DFT results

Compound	Space group	Case	Method	Remark	Result	experimental value
orthorhombic ordered Cd0.75Mg0.25Te	Cmmm	-	PBEsol	-	N(E) within ~0.2 eV of E_F 0.364 states/eV per atom	-
tetragonal O6 Sn1 Sr2 Zr1	I4/m	-	PBEsol	-	CBM effective mass 0.51 m_e	-
trigonal ordered Si0.5Ge0.25Sn0.25	P3m1	uniaxial strain ∥ [0001]: +1.5%	MACE-MPA-0 (machine-learned potential)	-	total energy per atom referenced to zero strain 1.894 meV atom⁻¹; uniaxial stress σ (positive in tension) 1.630 GPa	-
monoclinic Pb4 Sn3 Te7	C2/m	uniaxial strain ∥ [100]: +3%	PBE	doubtful: the gap is so narrow that the bands may be inverted	directionally averaged hole effective mass (harmonic mean) 0.093 m_e	-
rhombohedral Al1 Mg1	R-3m	uniaxial strain ∥ [1-100]: +1.5%	PBE+D3(BJ)	-	N(E) within ~0.2 eV of E_F 0.410 states/eV per atom; mean magnitude of the group velocity on the Fermi surface 11.79 10⁵ m/s	-
rhombohedral Li7 Nb1 O6	R3	-	PBE	doubtful: it includes the strain energy of another functional's geometry	formation energy -2.13 eV atom⁻¹	-
rhombohedral Bi1 Li1 O3	R-3c	-	mBJ	doubtful	directionally averaged hole effective mass (harmonic mean) 3.078 m_e	-
SnGeBi4Te8	-	sheet, +1.2% biaxial strain in its plane	PBEsol	-	total energy per atom referenced to zero strain 1.877 meV atom⁻¹; average in-plane stress σ_2D (+ tensile, − compressive) 1.143 N/m	-
InTaN2F2	P-4m2	-	SevenNet-0 (machine-learned potential)	-	formation energy -1.30 eV atom⁻¹	-
delafossite YCuO2	R-3m	uniaxial strain ∥ [0001]: -0.5%	PBE0	-	computed energy gap 4.68 eV	unstrained YCuO2 (phase not stated): optical gap 3.5 eV
cubic Co1 In1 La4	F-43m	-	PBE	-	a-axis length 14.15 Å	-
hexagonal Al3 C4 Zr2	P6_3/mmc	+2% biaxial strain parallel to (11-20), zero out-of-plane strain	PBE	-	mean nearest-neighbor separation 2.142 Å; smallest first-neighbour distance of zirconium 2.355 Å; maximum first-shell Zr–neighbour separation r_max 2.546 Å	-
SnSiGe2	P-4m2	-	PBE	-	a-axis length 4.168 Å; c 11.84 Å; density 4.715 g cm⁻³; mean nearest-neighbor separation 2.535 Å; smallest first-neighbour distance of tin 2.634 Å; maximum first-shell Sn–neighbour separation r_max 2.645 Å	-
trigonal C1 N1 Ta1 V1	P3m1	-	PET-OMat-S (machine-learned potential)	-	mean atomic volume 10.1 Å³ per atom	-
cubic ordered ZnSe0.25S0.75	P-43m	at 10 GPa	WC	-	computed minimum direct band gap 2.119 eV	-
orthorhombic ordered InTe0.5S0.5	Ima2	+1.2% biaxial strain parallel to (001)	PET-MAD-S 1.6 (machine-learned potential)	-	mean atomic volume 30.5 Å³ per atom	-